[DFT-PBEsol] CaLaIn4 [Imm2], -2% uniaxial deformation along [100]: computed band gap = 0.00 eV
[DFT-r2SCAN] RbLiCdO2 [C2/m]: shortest distance from Li to its first shell of neighbours = 1.963 Å, longest distance from Li to its first shell of neighbours = 2.124 Å
[WC] Ga2AlAsSb2 [Imm2]: mean electron mass = 0.04 m_e
[DFT-PBEsol] SnPb [P4/mmm]: volume = 28.3 Å³/atom
[DFT-r2SCAN] scandium sesquisulfide (Sc2S3) [P21/m]: volume = 21.8 Å³/atom
[DFT-PBEsol] Cu2HgGeSTe2Se [Cm]: volume = 24.4 Å³/atom
[rVV10] orthorhombic tin(II) selenide [Pnma], -0.8% uniaxial deformation along [100] (remark: without LO-TO splitting): top optical phonon = 175 cm-1
[DFT-r2SCAN] Hf3Nb5Ru4 [I4/mmm], +2% uniaxial deformation along [001]: lowest optical phonon at the zone centre (negative if imaginary) = 77.84 cm⁻¹